Calculated properties

Crystal  Symmetry  System  Method  Remark  Result
Si$_{2}$CGe  P3m1  As-for-Ge substitution (As$_{Ge}$), substituted fraction x = 1/9  PBE  -  energy of substitution 0.1 eV
WSSe  -  2D sheet  r2SCAN  doubtful  ionization potential (IP) 5.2 eV
PtPdSi2  Pmn21  (100) surface, 7.2 Å film  r2SCAN  doubtful: it includes the strain energy of another functional's geometry  E$_{surf}$ 1.5 J m⁻²
InAlAs2  Ima2  neutral Al vacancy (site 2 of 2), 32-atom cell  HSE06  doubtful  net magnetic moment of the simulation cell (spin only) 0.500 μ_B; highest spin moment of any atom 0.073 μ_B